Simulation summary

Within HSE06-D3(BJ)//r2SCAN+rVV10, the reaction SiH3* + H* → SiH2* + H2(g) (elimination from an adsorbed fragment; the group's H leaves with the other site's H) at the two atoms of one dimer (Ge-SiH3 and Ge-H) on H/Ge(001)-(2×1), H-covered everywhere but the reaction site (2.56 nm² simulation cell) (remark: not checked against measurements) is found to have a reaction energy to infinitely separated products (best site among those sampled) of 1.28 eV.
CH$_{3}$CO(ads) → CH$_{3}$(ads) + CO(ads) on Ru(0001) was studied in optB88-vdW//rev-vdW-DF2 (remark: the same calculation in rev-vdW-DF2 missed its lab check), where its forward barrier E$_{a}$,fwd, referenced to the adsorbed reactant equals 0.96 eV.
Within ωB97M-V/SMD//B3LYP-D4, aqueous Si–Si hydrolysis of the silicon model cluster SiH$_{2}$(OH)–SiH$_{2}$OH (associative reaction in pure water with 3 more waters included explicitly) (remark: this method missed its lab check; in ωB97M-V/SMD it lies below a neighboring minimum, so is no barrier from that side) is found to have a free energy of TS1 with respect to the isolated reactants at 25 °C (Si–O formation with 2 H transfers) of 87.8 kJ mol⁻¹.
Interstitial Al in AuAl (space group P2$_{1}$/m) (β = 92°) was studied in r2SCAN + transition-state theory with r2SCAN vibrations (remark: this method missed its lab check on diffusion in compounds; a lower path may exist), where its log D$_{defect}$ (D in cm²/s, base 10) at 300 °C across (100) equals -5.6.
isolated F adatom on an unsupported hBN monolayer was studied in r2SCAN+rVV10 with spin–orbit coupling (remark: depends on the cell's size; the conduction band edge is a weakly bound state; such values missed their lab check), where its (+1/0) defect level below the bottom of the conduction band equals 5.70 eV.
The reaction Cl* + H* → HCl(g) (recombinative desorption) at the two atoms of one dimer (Ge-Cl and Ge-H) on otherwise clean Si(001)-2×1, with its top two layers of Ge (2.36 nm² cell) was studied in transition-state theory on rev-vdW-DF2//r2SCAN+rVV10 (remark: r2SCAN+rVV10 missed its lab check on barriers; the products lie above the transition state), where its log10(k/s⁻¹) at 400 °C equals 3.0, its log10(k/s⁻¹) at 600 °C equals 5.3, its log10(k/s⁻¹) at 800 °C equals 6.8 and its log10(k/s⁻¹) at 1000 °C equals 7.8.
Within LAK on r2SCAN geometries, an O atom (bonded to 2 In and 2 Zn; 3.03 Å from the defect) at an O vacancy holding two H (charge +2; as one H on metal and a hydroxyl; the missing O was bonded to 1 In and 3 Zn; nearest metals Zn at 1.9 Å, Zn at 1.9 Å, In at 2.4 Å, Zn at 2.5 Å and Zn at 3.0 Å) in amorphous In-Zn oxide (In:Zn = 1:3) (remark: such values missed their lab check; a learned potential made the glass) is found to have a ¹⁷O QCC (C_Q) of -1.60 MHz.
One impact of a neutral 5 eV Cl atom on clean Si(100) surface with the p(2×2) buckled-dimer reconstruction (incidence: normal, impact parameters: 1.79 Å (first-layer Si) and 0.84 Å (Si, 1.4 Å deep), slab temperature: 0 K, depth origin: topmost host atom, positive downward) was studied in r2SCAN molecular dynamics (remark: one trajectory, not a mean), where its projectile kinetic energy at 59.3 fs equals 2.36 eV, its projectile kinetic energy at 80.6 fs equals 1.45 eV, its projectile kinetic energy at 109.8 fs equals 0.40 eV, its projectile kinetic energy at 151.8 fs equals 0.34 eV, its projectile kinetic energy at 193.8 fs equals 0.43 eV and its projectile kinetic energy at 235.8 fs equals 0.39 eV.
A C atom (in C8H11O2Si; bonded to 2 C and Si) of the adsorbed product of the step O-H* + SiPh(OMe)3 → O-SiPh(OMe)2* + MeOH on a-SiO$_{2}$ (4.1 OH/nm²) (coverage 0.69 × 10¹⁴ cm⁻²) was studied in r2SCAN+rVV10 (remark: one small patch, and a learned potential made the glass; the surface is metastable, as it has a lower form; the product may have lower forms), where its C–C bond length equals 1.40 angstrom, its bonded C–Si distance equals 1.83 angstrom and its z − z(top heavy atom of the adsorbate-free surface) equals 0.1 angstrom.
Within RPBE ΔSCF on r2SCAN+rVV10 geometries, an S atom (bonded to 3 Ir of the surface) of reacted COS (split into CO (on Ir) and S (on Ir)) on (2×2)-O_fcc/Ir(111) at θ_O = 0.25 (coverage 0.98 × 10¹⁴ cm⁻²) (remark: not checked against measurements; other products may be lower) is found to have a BE(S 2p3/2) + Φ(adsorbate-free surface) − BE(S 2p3/2, S bonded to C in COS gas) of -2.99 eV.
the gas-phase reaction HfCp2Cl2 + Si(OH)(NH2)3 → Hf(OSi(NH2)3)CpCl2 + CpH (second reactant: a molecular model of a silanol on nitride; surface modeled: silicon nitride) was studied in PW6B95-D3(BJ)//ωB97X-D3(BJ) (remark: not checked against measurements), where its ΔH$_{rxn}$ at 298 K equals -10.3 kJ mol⁻¹.
Within ωB97X-D3(BJ), the reactant complex of the gas-phase reaction HfCpCl3 + Si(OH)3(Si(OH)3) → Hf(Si(OH)3)CpCl2 + SiCl(OH)3 (singlet; second reactant: a molecular model of an oxygen vacancy, which is an Si-Si bond; surface modeled: silica) is found to have a molar entropy at 298 K and 1 bar referenced to the isolated reactants of -232.2 J/(mol K), a Hf–O bond length for the shorter additional bond between the two reactants of 2.31 angstrom, a Hf–O Mayer bond order (shorter extra bond linking the reactants) of 0.40, a Hf···O separation in the longer of the additional bonds joining the reactants of 2.34 angstrom, a bond order (Mayer) of the longer extra hafnium–oxygen bond joining the two reactants of 0.33 and a Hirshfeld fragment charge (first reactant) of -0.21 e.
Within DFT (r2SCAN), a Ga atom (with a share of the trapped electrons; neighbours O at 1.88, 1.92 and 2.06 Å; nearest metal Ga at 2.61 Å; 1.63 Å from the defect) at an O vacancy (charge 0; the missing O was bonded to 3 Ga; nearest metals Ga at 1.6 Å, Ga at 1.8 Å, Ga at 2.4 Å, Zn at 2.7 Å and Ga at 3.5 Å) in amorphous In-Ga-Zn oxide (In:Ga:Zn = 1:2:1) (remark: such values missed their lab check; a learned potential made the glass) is found to have a C_Q(⁷¹Ga) of 27.6 MHz and an EFG asymmetry parameter η of 0.84.
Within ωB97M-V//ωB97X-D3(BJ), the homogeneous gas-phase protolytic reaction between MoO$_{2}$F$_{2}$ and CH$_{3}$OH producing MoO$_{2}$(CH$_{3}$O)F and HF (remark: this method missed its lab check on activation energies) is found to have a ΔH‡ (298 K, singlet path, vs. separated reactants) of 7.7 kJ mol⁻¹.
Within RPBE//rev-vdW-DF2, the reaction Pt(CH2CHCH2)2(g) + H2(g) → Pt(s) + 2 CH3CHCH2(g) (remark: this method missed its lab check, putting depositions too far uphill) is found to have a ΔE$_{el}$ for the reaction of -1.71 eV, a ΔG$_{rxn}$ (200 °C, each gas at 1 bar) of -1.84 eV, a ΔG$_{rxn}$ (300 °C, each gas at 1 bar) of -1.90 eV and a ΔG$_{rxn}$ (400 °C, each gas at 1 bar) of -1.96 eV.
an O vacancy in a stack of amorphous HfO$_{2}$ sandwiched between Ti$_{3}$AlC(001) electrodes (interface 2, 2.1 Å from the electrode's outermost plane, site bonded to 2 Hf and 1 Ti, 7.2×10¹³ /cm²) was studied in LAK (remark: one site in one model; not checked against measurements), where its E$_{f}$ at the electrode's E$_{F}$ (O$_{2}$ molecule reference) equals 5.77 eV, its ΔE$_{scav}$ for O from this site to an interstitial position in the bulk-like part of the electrode (< 0 favourable) equals 1.71 eV, its ΔE(O at this site + existing V_C in electrode → O on the C site), negative if downhill equals 0.32 eV and its ΔE for O transfer from this site to the nearest interface (negative = exothermic) equals 0.32 eV.